Simulation summary

1. NdGaO3 (space group Pnma): GW (G0W0 from r²SCAN) (remark: 4f levels left out) calculated band gap 6.10 eV [observed: band gap = 3.8 eV (single crystal)]
2. LiLu2Ir (space group No. 225): r2SCAN net magnetization 0.00 μ_B/atom